Simulation summary

| compound | symmetry | case | measured | method | result |
|---|---|---|---|---|---|
| RbAuSe2 | P4/mbm | - | - | SevenNet-l3i5 (machine-learned potential) | shear modulus (Hill average) 5.27 GPa; Young's modulus (Hill average) 14.32 GPa; elastic constant C11 17.50 GPa; elastic constant C12 14.29 GPa; elastic constant C13 11.95 GPa; elastic constant C33 53.34 GPa |
| rock-salt CaO | Fm-3m | +1.6% uniaxial strain along [110], other dimensions held | unstrained CaO (Fm-3m): band gap 7.0 eV | HSE | computed band gap 5.27 eV |
| In4PAsSb2 | Pmm2 | at 3 GPa | - | GGA-PBEsol | lowest optical phonon at the zone centre (negative if imaginary) 24.79 cm⁻¹ |
| Ta2WTi3 | Amm2 | - | - | vdW-DF3-opt2 | density of states within about 0.2 eV of the Fermi level 1.376 states/eV per atom |